Calculated properties

Q: What does HSE06+D3 give for an isolated sheet of SbAsTe3 (Pnma) (2 layers)?
A: The ionization energy is 5.02 eV.

Task: estimate the HISS result for the (110) surface of Fr2RbLuF6 (Fm-3m) (13.6 Å film).
Answer: ionization energy 9.18 eV